With r2SCAN meta-GGA, we obtain for interstitial Ta in beta-Si3N4 (P63/m) (remark: the spin is unsure; a lower state may be missing) a Ta site-projected magnetic moment inside the PAW augmentation sphere, defect charge +4 of 0.67 μB, a Ta site-projected magnetic moment inside the PAW augmentation sphere, defect charge +3 of 1.41 μB, a Ta site-projected magnetic moment inside the PAW augmentation sphere, defect charge +2 of 1.89 μB, a Ta site-projected magnetic moment inside the PAW augmentation sphere, defect charge +1 of 1.19 μB and a Ta site-projected magnetic moment inside the PAW augmentation sphere, defect charge 0 of 0.55 μB.